DFT results

At the PBE+D3(BJ) level, trigonal MoS8VW2 [P3m1] shows a lattice parameter a of 3.149 Å and a unit-cell parameter c of 23.93 Å.
According to DFT (PBE), LiCu2Cd [P63/mmc] has a density of states within about 0.2 eV of the Fermi energy of 0.304 states/eV per atom.